Computed values

Mo₃Se₄ (space group R3̄), N_Se (3-fold site), substitution level 1/16 by LDA (remark: doubtful: it includes the strain energy of another functional's geometry) -> substitution energy 1.03 eV
L12 Au₃Cu, Bi_Au, substitution level 1/24 by HSE06 -> substitution energy 0.79 eV
ScPdP (space group P31m), Au_Pd, substitution level 1/9 by r2SCAN -> substitution energy 1.24 eV
Sr₂Pt₄Zn₃Ga (space group C222), Au_Zn (4-fold site), substitution level 1/9 by PBEsol -> substitution energy 0.64 eV
La₂CoPdC (space group P4/mmm), Zn_Pd, substitution level 1/6 by PBEsol -> substitution energy 0.80 eV
LaYPd4Al2 (space group P-6m2), Ga substituting for Al, 1 in 8 by PET-MAD-S 1.6 (machine-learned potential) -> substitution energy 0.09 eV
InGa2Al3P6 (space group P1), B substituting for Ga, 1 in 6 by HSE06 (remark: doubtful: it includes the strain energy of another functional's geometry) -> substitution energy 1.32 eV
Cd₅Zn₂Se₃Te₄ (space group P1), Al_Cd (site 5 of 5), substitution level 1/10 by PBEsol -> substitution energy 0.56 eV
ordered In₀.₅Ga₀.₅N (space group R3m), Se_N (next to 1 Ga and 3 In), substitution level 1/14 by WC (remark: doubtful: it includes the strain energy of another functional's geometry) -> substitution energy 2.01 eV
GeBi₄Te₇ (space group P3̄m1), Cl_Te (site 2 of 4), substitution level 1/21 by SevenNet-l3i5 (machine-learned potential) (remark: doubtful: it includes the strain energy of another functional's geometry) -> substitution energy -0.87 eV
AuAg₂Sn (space group P4/mmm), Cd_Sn, substitution level 1/8 by HSE06 (remark: doubtful: it includes the strain energy of another functional's geometry) -> substitution energy -0.31 eV
AgAl (space group Fd-3m), Zn substituting for Al, 1 in 16 by PET-OMat-S (machine-learned potential) -> substitution energy -0.03 eV